First-principles data

formula & space group & system & functional & remark & result \\
\hline
hafnium nickel silicide Hf$_3$Ni$_2$Si$_3$ & Cmcm & under biaxial strain of +2% in the (001) plane & MACE-MPA-0 (machine-learned potential) & - & energy relative to the unstrained cell 11.11 meV/atom; mean in-plane stress, positive in tension 5.638 GPa \\
zinc silicon nitride & R3m & under biaxial strain of -0.8% in the (0001) plane & GGA-PBE & - & volume 11 Å³/atom \\
SrSc$_2$B$_2$O$_7$ & R32 & cell parameters taken from BaSc$_2$B$_2$O$_7$ & GGA-PBE & - & electron effective mass 0.63 m_e \\
silver nickel fluoride AgNiF$_4$ & Cmmm & - & r²SCAN & doubtful & density of states within about 0.2 eV of the Fermi level 0.346 states/eV per atom; spin polarisation near the Fermi level 91.14 % \\
Ga$_4$AlPAs$_4$ & R3m & - & SevenNet-0+D3(BJ) (machine-learned potential) & - & formation energy -0.4 eV/atom \\
Ru$_5$Rh intermetallic & P$\bar{3}$m1 & under biaxial strain of +1.2% in the (0001) plane & PET-OMat-S (machine-learned potential) & - & volume 14 Å³/atom \\
KTaO3 & Pm-3m & - & GGA-PBE & doubtful & hole mass (harmonic mean over directions) 1.514 m_e \\
GePb$_7$ & P$\bar{4}$3m & - & rSCAN & doubtful: it includes the strain energy of another functional's geometry & formation energy 0.2 eV/atom \\
gallium aluminum arsenide Ga$_2$AlAs$_3$ & Imm2 & under biaxial strain of +2% in the (001) plane & GLLB-SC & - & hole mass (harmonic mean over directions) 0.155 m_e \\
AgCu$_2$Al intermetallic & F$\bar{4}$3m & - & DFT-LDA & - & volume 13 Å³/atom \\
Cd$_4$Mg$_2$S$_3$Se$_3$ & P3m1 & - & PET-OMat-S (machine-learned potential) & - & lowest optical phonon at the zone centre (negative if imaginary) 24.51 cm⁻¹ \\
rubidium potassium manganese oxide Rb$_2$KMn$_2$O$_4$ & Cmcm & - & PBE+U & - & volume 20 Å³/atom \\